Ba2RuNbO6 in P4/mmm, at 1.5 GPa; r²SCAN; net magnetic moment 0.10 μB per atom